{"formula": "Ag2CuAsO4", "sg": "P1", "xc": "DFT (r2SCAN)", "density [g/cm³]": 6.44, "energy above competing phases [meV/atom]": 71, "cohesive energy [eV/atom]": 3.75}
{"formula": "SrPbSe2", "sg": "No. 123", "xc": "r2SCAN+rVV10", "density [g/cm³]": 6.34, "energy above competing phases [meV/atom]": -5, "cohesive energy [eV/atom]": 4.15}
{"formula": "Ba2TiO4", "sg": "No. 139", "xc": "DFT (r2SCAN)", "density [g/cm³]": 5.99, "energy above competing phases [meV/atom]": 15, "cohesive energy [eV/atom]": 6.15, "observed": "Ba2TiO4 (P21/c): density = 5.3 g/cm³ (pycnometric)"}
{"formula": "Nb3Cr3N", "sg": "No. 227", "xc": "DFT (r2SCAN)", "density [g/cm³]": 7.92, "energy above competing phases [meV/atom]": 107, "cohesive energy [eV/atom]": 5.28, "states at Fermi level [per eV per atom]": 0.69}
{"formula": "β-LuBO3", "xc": "r2SCAN+rVV10", "density [g/cm³]": 6.96, "cohesive energy [eV/atom]": 7.25, "observed": "LuBO3 (phase not stated): density = 6.9 g/cm³"}
{"formula": "Ca5BC4Cl3", "sg": "No. 63", "xc": "r2SCAN+rVV10", "density [g/cm³]": 2.46, "energy above competing phases [meV/atom]": 27, "cohesive energy [eV/atom]": 5.20}
{"formula": "Zr2Fe7", "sg": "No. 12", "xc": "DFT (r2SCAN)", "density [g/cm³]": 7.55, "energy above competing phases [meV/atom]": 29, "cohesive energy [eV/atom]": 5.01, "states at Fermi level [per eV per atom]": 0.57}
{"formula": "Hf2Nb2C3", "sg": "R-3m", "xc": "DFT (r2SCAN)", "density [g/cm³]": 10.40, "energy above competing phases [meV/atom]": 8, "cohesive energy [eV/atom]": 7.80, "states at Fermi level [per eV per atom]": 0.24}
{"formula": "Ca2Ga2GeO7", "sg": "No. 35", "xc": "DFT (r2SCAN)", "density [g/cm³]": 4.12, "energy above competing phases [meV/atom]": 42, "cohesive energy [eV/atom]": 5.24}
{"formula": "α-Ce", "sg": "No. 225", "case": "spin polarization neglected", "xc": "DFT (r2SCAN)", "density [g/cm³]": 9.17, "cohesive energy [eV/atom]": 3.97, "states at Fermi level [per eV per atom]": 1.586, "observed": "Ce (cubic): density = 6770 kg/m³ (293 K); Ce (fcc, Fm-3m): cohesive energy = 101.15 kcal/mol, or 4.3861 eV per atom (298 K, heat of sublimation at 25 C)"}
{"formula": "Sc5AsS4", "sg": "No. 12", "xc": "r2SCAN+rVV10", "density [g/cm³]": 3.93, "energy above competing phases [meV/atom]": 12, "cohesive energy [eV/atom]": 5.68, "states at Fermi level [per eV per atom]": 0.47}
{"formula": "CaWO4", "sg": "No. 15", "xc": "DFT (r2SCAN)", "density [g/cm³]": 6.29, "energy above competing phases [meV/atom]": 59, "cohesive energy [eV/atom]": 6.39, "observed": "CaWO4 (scheelite, I41/a): density = 6.1 g/cm³ (single crystal)"}
{"formula": "CaNi2Hg", "sg": "Pmma", "xc": "DFT (r2SCAN)", "density [g/cm³]": 8.47, "energy above competing phases [meV/atom]": 52, "cohesive energy [eV/atom]": 3.21, "states at Fermi level [per eV per atom]": 0.70}
{"formula": "LiCu3S3", "sg": "No. 148", "xc": "DFT (r2SCAN)", "density [g/cm³]": 4.27, "energy above competing phases [meV/atom]": 39, "cohesive energy [eV/atom]": 3.67, "states at Fermi level [per eV per atom]": 0.79}
{"formula": "Mn8Fe24Si32C", "sg": "No. 146", "case": "spin polarization neglected", "xc": "DFT (r2SCAN)", "density [g/cm³]": 6.43, "cohesive energy [eV/atom]": 4.74, "states at Fermi level [per eV per atom]": 0.542}
{"formula": "Li2MgSi", "sg": "No. 215", "xc": "r2SCAN+rVV10", "density [g/cm³]": 1.73, "energy above competing phases [meV/atom]": -23, "cohesive energy [eV/atom]": 2.75}